We ran r2SCAN on a substitutional Ge impurity at the Si site in sinoite (disilicon dinitride oxide) (charge -2) (remark: such values missed their lab check; metastable, as the same atoms form a lower defect) and found that its initial-state N 1s binding-energy shift from the perfect crystal (one atom 3.0 Å from the defect's centre) is -1.11 eV, its initial-state Si 2p binding-energy shift from the perfect crystal (mean over 2 atoms 3.1 Å from the defect's centre) is -1.51 eV, its initial-state Si 2p binding-energy shift from the perfect crystal (one atom 3.4 Å from the defect's centre) is -2.31 eV, its initial-state N 1s binding-energy shift from the perfect crystal (one atom 3.5 Å from the defect's centre, the lower in value of 2 sorts there) is -1.52 eV, its initial-state N 1s binding-energy shift from the perfect crystal (one atom 3.5 Å from the defect's centre, the higher in value of 2 sorts there) is -0.87 eV and its initial-state Si 2p binding-energy shift from the perfect crystal (one atom 3.7 Å from the defect's centre) is -2.40 eV. When the As primary knock-on atom (PKA) in InGaAs2 (CuAu-ordered zinc blende structure, bonded to 2 Ga and 2 In, 144-atom cell at 0 K, kicked along [1 -0.03 0.14], 47° from pointing at a bonded neighbour, on a line that passes 1.8 Å from the Ga atom 4.5 Å ahead) is calculated with r2SCAN molecular dynamics (remark: not checked against measurements; from the kinematics of one head-on collision with a free atom), the minimum H ion energy to give the threshold recoil (for any lasting damage) is 218 eV, the minimum He ion energy to give the threshold recoil (for any lasting damage) is 59.2 eV, the minimum B ion energy to give the threshold recoil (for any lasting damage) is 25.9 eV, the minimum F ion energy to give the threshold recoil (for any lasting damage) is 17.7 eV, the minimum Ar ion energy to give the threshold recoil (for any lasting damage) is 12.6 eV and the minimum As ion energy to give the threshold recoil (for any lasting damage) is 11.4 eV. When a surface Ir atom (bonded to H and 9 Ir; 1.2 Å below the adsorbate-free surface's top heavy atom) beside intact adsorbed SiH3(NEt2) on O-covered Ir(111) (0.25 ML, fcc sites, 2×2) (coverage 0.98 per nm²) is calculated with r2SCAN+rVV10 (remark: at best metastable, as a reacted form is lower), the bond length Ir-H is 1.83 Å and the bond length Ir-Ir is 2.72 Å. When the recoil ejection of Ti from the surface of bare rutile TiO2(110) (kick along the outward normal to the Ti atom, which has 5 Ti-O bonds to the surface and lies 1.44 Å below the highest atom, 1.15 nm² cell at 0 K) is calculated with PBEsol on r2SCAN geometries (remark: not checked against measurements; the free atom's calculated spin isn't the real one's), the frozen-atom removal energy (to take neutral Ti far away with every atom frozen) is 21.26 eV. When rock-salt BaO with 1 Mg for Ba in 16 formula units (stress-free, space group R3m, pseudocubic axes a ≤ b ≤ c) is calculated with r2SCAN+rVV10 (remark: this method missed its lab check; the cell is polar, so this may be a frozen ferroelectric's response), the soft-mode frequency along a is 129 cm-1, the soft-mode frequency along b is 129 cm-1, the soft-mode frequency along c is 129 cm-1, the soft-mode share of the ionic permittivity along a is 0.37, the soft-mode share of the ionic permittivity along b is 0.37 and the soft-mode share of the ionic permittivity along c is 0.37. When an O atom (bonded to 1 In and 3 Zn at 1.93 to 2.15 Å) in a-InZnO (In:Zn = 1:5) (defect-free, quenched sample 3) is calculated with LAK on r2SCAN geometries (remark: such values missed their lab check; a learned potential made the glass), the quadrupole coupling C_Q of ¹⁷O is 1.46 MHz. When a substitutional Al impurity at the Ni site in trinickel silicide (Pm-3m, #221) (rich limits set by the pure elements or spontaneous vacancies, ignoring other compounds) is calculated with PBEsol on r2SCAN geometries (remark: not checked against measurements), the solution energy (Ni-rich, Al from bulk Al) is -0.38 eV and the solution energy (Si-rich, Al from bulk Al) is -1.09 eV. We ran HSE06 ΔSCF on r2SCAN+rVV10 geometries on an F atom (in F5W; bonded to W; 2.8 Å above the adsorbate-free surface's top heavy atom) of the adsorbed product of the step WF6 → WF5* + F* on bare monoclinic HfO2(-111) (coverage 0.76 per nm²) (remark: its lab check passed, but had no case like this; the product may have lower forms) and found that its core-level F 1s binding energy (from the vacuum level of the adsorbate-free surface, calibrated to one measured line) is 690.10 eV. When the band of the C-H stretch of CH2 bonded to C and N (the higher in wavenumber of 2 such; 3 modes per cell) at the reacting site after the step N-H* + Hf(NEtMe)4 → N-Hf(NEtMe)3* + HNEtMe on Si(100)-2×1 saturated with one NH2 and one H per dimer (NH2 groups aligned on one side of the row) (1.2 nm² cell) is calculated with rev-vdW-DF2 (remark: the product may have lower forms), the harmonic wavenumber (intensity-weighted mean) is 2921 cm-1. When interstitial H (charge +1; 2.0 Å into the amorphous SiO2 from the interface; nearest its centre are H at 0.0 Å, O at 1.0 Å and Si at 2.3 Å) in a stack of a-ZrO2 on a-SiO2 is calculated with PBEsol on HSE06 geometries (remark: atoms' shifts narrowly missed their lab check; one small model of the interface), the initial-state O 1s binding-energy shift caused by the defect (one atom 1.0 Å from the defect's centre) is 2.34 eV, the initial-state Si 2p binding-energy shift caused by the defect (one atom 2.3 Å from the defect's centre) is 0.96 eV, the initial-state O 1s binding-energy shift caused by the defect (one atom 2.6 Å from the defect's centre) is 0.59 eV, the initial-state O 1s binding-energy shift caused by the defect (mean over 2 atoms 2.8 Å from the defect's centre) is 0.42 eV, the initial-state Zr 3d binding-energy shift caused by the defect (one atom 3.0 Å from the defect's centre) is 0.54 eV and the initial-state O 1s binding-energy shift caused by the defect (one atom 3.0 Å from the defect's centre) is 0.32 eV. When *SiH4 + *F → *SiH3 + *HF on tetragonal MoSi2(112), Si-terminated, with 16.9 F/nm² preadsorbed (1.24 nm² cell) is calculated with harmonic transition-state theory on RPBE//rev-vdW-DF2 (remark: the surface itself rearranges; the layer rearranges into a higher form than its reference, and a lower one may exist; the layer has a lower arrangement that the search missed; the layer rearranges into a lower form than its reference; may include a further rebuilding of the surface; the barrier may be too low, as DFT didn't follow the whole path), the log10 of the backward rate constant in s⁻¹ (300 °C, per site at unit coverages) is 1.8. We ran LC-ωPBE-D3(BJ)/SMD//B3LYP-D4 on aq. Br2 oxidation of AlCl2(H2O)-PH2 (Al-P bond, AlP cluster model) (3 further explicit waters, etchant at 1 mol/L, multistep oxidation) (remark: this method missed its lab check; the change with temperature is unreliable; rough, as its top isn't a saddle; the metal has fewer neighbors than in many solids, so may react far more easily than its film; the metal may hold too few waters; ωB97M-V's barriers on metals are below measured ones) and found that its log10 of the Eyring rate per bond in s⁻¹ (80 °C, 1 mol/L of etchant) is 10.9. We ran HISS on N_O defect near the interface between amorphous SiO2 and the amorphous InGaZnO4 beneath it (3.0 Å into the amorphous InGaZnO4 from interface 1) (remark: one site in one model; the glass itself may hold the carrier; includes a wider rearrangement of the stack; an unsure charge correction; its depth differs with its charge; the same calculation in HSE06 missed its lab check) and found that its transition level above valence band of amorphous InGaZnO4 (+7/+5) is 0.85 eV. When a Ga atom (bonded to 4 O; 3.62 Å from the defect) at an O vacancy (charge +2; the missing O was bonded to 2 Ga and 1 Zn; nearest metals Ga at 2.7 Å, Ga at 3.2 Å, Ga at 3.3 Å, Zn at 3.4 Å and Ga at 3.5 Å) in amorphous Ga-Zn oxide (Ga:Zn = 1:1) is calculated with HSE06 on r2SCAN geometries (remark: such values missed their lab check; a learned potential made the glass; includes a lasting rearrangement of the glass), the quadrupole coupling C_Q of ⁷¹Ga is -20.0 MHz. When a substitutional Cr impurity at the La site in hexagonal lanthanum sesquioxide (net spin 5 μB at charge -2 and 4 μB at charge -3) is calculated with r2SCAN (remark: one charge is never the lowest (negative U); the spin is unsure; it has rearranged away from the named sites; the host also self-traps holes; such energies were too low in their lab check), the vertical emission energy if radiative (hole capture at charge -3) is 3.09 eV. We ran ωB97X-V on the product complex (PC) for the ligand exchange MoHCl4(g) + AlH3(g) → MoH2Cl3(g) + AlH2Cl(g) (doublet) and found that its Mo-Al distance (additional bond between the two reactants) is 2.94 Å, its Mo-Al Mayer bond order (additional bond between the two reactants) is 0.33, its Mo-H distance (additional bond between the two reactants) is 1.77 Å, its Mo-H Mayer bond order (additional bond between the two reactants) is 0.57, its Cl-Al distance (additional bond between the two reactants) is 2.21 Å and its Cl-Al Mayer bond order (additional bond between the two reactants) is 0.77. When Ir on Si's site in zinc-blende SiGe (F-43m) (an ordered alloy, net spin 1 μB at charge 0 and 0 μB at charge -1) is calculated with HSE06 (remark: the same atoms are lower as another defect; the spin is unsure; from an extrapolated curve; such barriers missed their lab check, and real ones can be far lower), the classical capture barrier from the configuration-coordinate curves (electron capture at charge 0) is 0.02 eV and the classical capture barrier from the configuration-coordinate curves (hole capture at charge -1) is 0.69 eV. When the etch step *TaCl + *Cl → TaCl2(g) (the Ta is an adatom, and takes Cl from the terrace) on Ta(110) whose terrace holds 0.8 Cl atoms per nm² (1.23 nm² cell) is calculated with rev-vdW-DF2//r2SCAN+rVV10 (remark: not checked against measurements; its electronic state is in doubt; the open-shell product is less sure), the reaction energy (to the separated products) is 5.79 eV. When the reaction NiCp2* → Ni(cyclo[CCHCHCHCH])(Cp)* + H* on Ni/Si-terminated NiSi(111) precovered with 7.8 Ni per nm² (1.54 nm² cell) is calculated with r2SCAN+rVV10//rev-vdW-DF2 (remark: the same calculation in rev-vdW-DF2 missed its lab check on clean surfaces' barriers; an adsorbate's ring lies on the surface, and has nearly left its metal; the barrier may be far too high, as the path may not begin at the reactant's lowest pose), the activation barrier from the adsorbed reactant is 1.39 eV. When Ru50W50 in amorphous form (melt-quenched) is calculated with PBEsol (remark: a learned potential made the glass), the density of states at the Fermi level is 0.84 states/(eV atom). We ran r2SCAN on an O atom (bonded to 3 Ga; 2.06 Å from the defect) at an O vacancy (charge +2; the missing O was bonded to 3 Ga; nearest metals Ga at 1.6 Å, Ga at 2.5 Å, Ga at 2.7 Å, Ga at 3.2 Å and Ga at 3.3 Å) in amorphous-phase Ga2O3 (remark: not checked against measurements; a learned potential made the glass; without the cell's charged background, about 0.2 eV higher per unit of positive charge; with the core hole its sign may differ) and found that its initial-state O 1s binding-energy shift (relative to its element's mean in the defect-free film) is 1.32 eV and its initial-state O 1s binding-energy shift (relative to the same atom without the defect) is 0.86 eV. We ran r2SCAN+rVV10 on a 6-atom Pd cluster on α-cristobalite SiO2(101) with 4.9 F per nm² (lowest form found, unreacted with the surface) (remark: this method missed its lab check; includes a change of depth between the clusters) and found that its energy to split into adsorbed clusters of 4 and 2 atoms is 2.97 eV. We ran r2SCAN on HSE06 geometries on the Mg–Be complex (Mg_Si–Be_Si) in 4H-carborundum (4H polytype, charge -1, spin 1/2, on the hexagonal site of Si and the hexagonal site of Si, about C1 symmetry, nucleus: Si with 4 C at 1.84 to 1.91 Å, 1.87 Å from the atom with the most spin) (remark: may be spin-contaminated) and found that its net spin on the atom (in its Voronoi cell) is 0.002 electrons. We ran HSE06 on m-HfO2 (space group P21/c) with substitutional La at 3.12% and Y at 3.12% of cation sites plus charge-compensating vacancies at 1.56% of O sites (stress-free, one quasi-random Hf30LaYO63 cell) (remark: not checked against measurements) and found that its computed band gap (counting any defect levels) is 5.17 eV.